Computed values

LaBiO2Se (I4mm), on the lattice of LaBiO2Te | r2SCAN meta-GGA (remark: without LO-TO splitting) | maximum zone-center phonon frequency (no LO-TO splitting) 397 cm-1
SrTaN2 (R-3m, no. 166) | HSE06 hybrid DFT (remark: without LO-TO splitting) | maximum zone-center phonon frequency (no LO-TO splitting) 608 cm-1
Al5N3As2 (Cm) | DFT (PBEsol) (remark: without LO-TO splitting) | maximum zone-center phonon frequency (no LO-TO splitting) 669 cm-1
InAl2P2As (P3m1) | r2SCAN meta-GGA (remark: without LO-TO splitting) | maximum zone-center phonon frequency (no LO-TO splitting) 425 cm-1
N2S3O2 (C2/c), at 8 GPa | HSE06+D3(BJ) (remark: without LO-TO splitting) | maximum zone-center phonon frequency (no LO-TO splitting) 1267 cm-1
BaAlF6 (Fm-3m, no. 225) | SevenNet-l3i5 (machine-learned potential) (remark: without LO-TO splitting) | maximum zone-center phonon frequency (no LO-TO splitting) 558 cm-1
delta′-Ti2N, +2% biaxial strain in the (001) plane, other dimensions held | DFT (PBEsol) (remark: without LO-TO splitting) | maximum zone-center phonon frequency (no LO-TO splitting) 644 cm-1
HfSnO4 (C2/c, no. 15), +1.5% biaxial strain in the (100) plane | DFT (PBEsol) (remark: without LO-TO splitting) | maximum zone-center phonon frequency (no LO-TO splitting) 692 cm-1
MoZrSnSe6 (R3, no. 146) | r2SCAN+rVV10 (remark: without LO-TO splitting) | maximum zone-center phonon frequency (no LO-TO splitting) 243 cm-1
BeCd2Se3 (P3m1, no. 156) | r2SCAN meta-GGA (remark: without LO-TO splitting) | maximum zone-center phonon frequency (no LO-TO splitting) 547 cm-1
Mg4HgSSe4 (R3m, no. 160) | PET-OMat-S (machine-learned potential) (remark: without LO-TO splitting) | maximum zone-center phonon frequency (no LO-TO splitting) 348 cm-1
WSeCl4 (P-1, no. 2) | r2SCAN+D3(BJ) (remark: without LO-TO splitting) | maximum zone-center phonon frequency (no LO-TO splitting) 389 cm-1
cubic ZrAl3 | vdW-DF3-opt1 (remark: without LO-TO splitting) | maximum zone-center phonon frequency (no LO-TO splitting) 323 cm-1
C2BrNO (P-1, no. 2) | SevenNet-0+D3(BJ) (machine-learned potential) (remark: doubtful: it relaxed to a cell whose proportions differ from the given one's by over 8%; without LO-TO splitting) | maximum zone-center phonon frequency (no LO-TO splitting) 2245 cm-1
Na2BaSrBi2 (P-4m2, no. 115) | N12 (remark: without LO-TO splitting) | maximum zone-center phonon frequency (no LO-TO splitting) 149 cm-1
Pd5Mn (Cmmm) | DFT (PBEsol) (remark: without LO-TO splitting) | maximum zone-center phonon frequency (no LO-TO splitting) 224 cm-1